[r²SCAN+rVV10] AlHMe2 adsorbed on bare Si(100), with buckled dimers (p(2×2)), not dissociated, surface concentration 0.85E14 cm-2 (remark: at best metastable, as a reacted form is lower in r2SCAN+rVV10): shortest interfacial Al-Si bond, adsorbate Al to substrate Si = 2.42 Å, shortest interfacial C-Si bond, adsorbate C to substrate Si = 2.03 Å, shortest interfacial H-Si bond, adsorbate H to substrate Si = 1.61 Å, maximum change in Al–C bond length upon adsorption = 0.236 Å, maximum change in Al–H bond length upon adsorption = 0.225 Å, maximum change in C–H bond length upon adsorption = 0.011 Å